{"formula": "CH3N(CH2)NH2 on Ru(0001)", "xc": "rev-vdW-DF2", "q_ads (Bader) [e]": -0.12, "work function change upon adsorption at one adsorbate per 1.02 nm² [eV]": -1.40, "highest-frequency harmonic mode of the adsorbate [cm-1]": 3336}
{"formula": "MoI2 on Mo(110)", "xc": "rev-vdW-DF2", "remark": "a bond is so stretched that an adsorbate may be little more than its pieces; some starts fell apart, so it may be short-lived", "q_ads (Bader) [e]": -0.83, "work function change upon adsorption at one adsorbate per 1.12 nm² [eV]": -0.64, "highest-frequency harmonic mode of the adsorbate [cm-1]": 230}